{"formula": "AuLaSi", "sg": "P63/mmc", "xc": "DFT-HSE06", "calculated band gap [eV]": 0.00}
{"formula": "ordered Mg0.5Hg0.5SnAs2", "sg": "I-4", "xc": "PET-OMat-S (machine-learned potential)", "transverse speed of sound in a polycrystal [km/s]": 1.980, "elastic Debye temperature [K]": 213.6}
{"formula": "AsCdPd5", "sg": "P4/mmm", "xc": "HISS", "density of states within about 0.2 eV of the Fermi level [states/eV per atom]": 0.236}
{"formula": "L21 AlNi2Ta", "case": "(001) in-plane biaxial strain of +1%", "xc": "WC", "lowest optical phonon at the zone centre (negative if imaginary) [cm⁻¹]": 115.0}
{"formula": "ordered Cd0.25Hg0.75Se0.5S0.25Te0.25", "sg": "Cm", "xc": "DFT-PBEsol", "energy of formation [eV per atom]": -0.26}
{"formula": "SiTi3", "sg": "Pm-3m", "xc": "DFT-r2SCAN", "remark": "doubtful: the average over energy may be far from the value at the Fermi level itself, and can even change the other way", "density of states within about 0.2 eV of the Fermi level [states/eV per atom]": 1.014}
{"formula": "Cl6SnZr", "sg": "R-3", "case": "+1.6% strain along the [0001] axis, no transverse cell relaxation", "xc": "DFT-r2SCAN", "lowest optical phonon at the zone centre (negative if imaginary) [cm⁻¹]": 23.50}
{"formula": "AgSbSr2", "sg": "R-3m", "xc": "DFT-HSE06", "density [g/cm³]": 5.319, "mean distance to the nearest neighbour [Å]": 3.449, "lattice constant a [Å]": 5.633, "lattice constant c [Å]": 13.80, "mean distance from the Sb site to its 6 nearest neighbours [Å]": 3.449}